Simulation summary

Task: estimate the r2SCAN meta-GGA result for orthorhombic GaCo₂Pr₂C (Immm, #71) (remark: 4f moments left out).
Answer: largest local moment 0.82 μB, μ0M 0.00 T, magnitude of the spin polarisation of the Fermi-level density of states 0.00 % and energy of the lowest non-ferromagnetic order relative to the ferromagnetic state -22 meV per magnetic atom

Task: estimate the r2SCAN meta-GGA result for pyrophanite (MnTiO3) (R-3).
Answer: largest local moment 4.05 μB, μ0M 0.00 T and energy of the lowest non-ferromagnetic order relative to the ferromagnetic state -46 meV per magnetic atom
In the lab, it shows an ordered moment of 4.55 μB (trigonal, for Mn, 4.2 K).